HSE06 run on La2CaSe4 (space group P2/m) finished: calculated largest energy gap near the Fermi level = 2.034 eV, calculated E_LUMO − E_HOMO = 2.034 eV
HSE06 run on aluminate sodalite Al6Cd4O12Te, neutral Cd interstitial, cell size N_atoms = 46 finished: calculated largest energy gap near the Fermi level = 2.338 eV, calculated E_LUMO − E_HOMO = 1.848 eV
GW (G0W0 from r²SCAN) run on In7P3As4 (space group Imm2), neutral As on the In site (site 2 of 4), cell size N_atoms = 28 finished: calculated largest energy gap near the Fermi level = 0.392 eV, calculated E_LUMO − E_HOMO = 0.392 eV
HSE06 run on LaHS2 (space group P21/m), neutral Xe interstitial, 32-atom cell finished: calculated largest energy gap near the Fermi level = 3.499 eV, calculated E_LUMO − E_HOMO = 3.499 eV
HSE06 run on AlVSc2O6 (space group R3) finished: calculated largest energy gap near the Fermi level = 3.025 eV, calculated E_LUMO − E_HOMO = 3.025 eV, largest local spin magnetic moment μ_spin = 1.623 Bohr magnetons
CAM-B3LYP run on 8H-zinc(II) sulfide (space group P6_3mc) finished: calculated largest energy gap near the Fermi level = 6.138 eV, calculated E_LUMO − E_HOMO = 6.138 eV [measured: band gap = 3.83 eV (8H)]
WC run on KRbS (space group Pnma) finished: calculated largest energy gap near the Fermi level = 2.229 eV, calculated E_LUMO − E_HOMO = 2.229 eV
HSE06 run on Cd2Mg2STe3 (space group Pm), As-on-S substitution, 1 out of 4 (remark: doubtful: the k-mesh, or the interpolation on it, may be too coarse) finished: calculated largest energy gap near the Fermi level = 1.811 eV
MN12-SX run on BaAg2SiSe2Te2 (space group C2) finished: calculated largest energy gap near the Fermi level = 1.185 eV, calculated E_LUMO − E_HOMO = 1.185 eV
AM05 run on zinc titanium nitride (space group I-42d), neutral vacant Zn site, cell size N_atoms = 40 finished: calculated largest energy gap near the Fermi level = 1.623 eV, calculated E_LUMO − E_HOMO = 0.000 eV
HISS+SOC run on In2GaAlAs4 (space group P-4m2) finished: calculated largest energy gap near the Fermi level = 1.394 eV, calculated E_LUMO − E_HOMO = 1.394 eV
LDA run on In2Al2P3As (space group Fmm2), Te substituting for As, 1 in 4 finished: calculated largest energy gap near the Fermi level = 1.079 eV, calculated E_LUMO − E_HOMO = 0.000 eV
r²SCAN0 run on Ni3PtO6 (space group R3) finished: calculated largest energy gap near the Fermi level = 2.039 eV, calculated E_LUMO − E_HOMO = 2.039 eV, largest local spin magnetic moment μ_spin = 1.777 Bohr magnetons
DD-r²SCANH run on Al3Ga2P5 (space group Cm), O-on-P substitution (site 5 of 5), 1 out of 15 (remark: doubtful: the moment doesn't fit the electron count, so bands are partly filled on this k-mesh) finished: calculated largest energy gap near the Fermi level = 0.820 eV, calculated E_LUMO − E_HOMO = 0.000 eV, net spin magnetic moment per cell = 0.500 Bohr magnetons, largest local spin magnetic moment μ_spin = 0.131 Bohr magnetons
MGGAC run on Ca3Sr5Si4 (space group Pm), Sn-on-Si substitution (site 4 of 4), 1 out of 8 finished: calculated largest energy gap near the Fermi level = 0.963 eV, calculated E_LUMO − E_HOMO = 0.963 eV
r2SCAN run on FeSeS (space group P213), neutral H interstitial, 24-atom cell finished: calculated largest energy gap near the Fermi level = 0.304 eV, calculated E_LUMO − E_HOMO = 0.000 eV